Calculated properties

## BiSbSTeSe (space group Cm), +2% biaxial strain parallel to (100), zero out-of-plane strain
vdW-DF results
elastic strain energy: 5.651 meV atom⁻¹
avg. in-plane stress (+ = tension): 1.268 GPa

## hcp metallic silver (space group P6_3/mmc), shear strain of +6.75% between the [0001] and [11-20] directions
EAM (force field) results
elastic strain energy: 7.356 meV atom⁻¹
shear stress: 2.003 GPa

## NiPtCu8 (space group P4/m), -0.8% biaxial strain in the (001) plane
r²SCAN results
elastic strain energy: 0.711 meV atom⁻¹
avg. in-plane stress (+ = tension): -1.264 GPa

## Sr2CAs2ClBr (space group Cm), -1% uniaxial strain along [010]
WC results
elastic strain energy: 0.214 meV atom⁻¹
uniaxial tensile stress (negative in compression): -0.199 GPa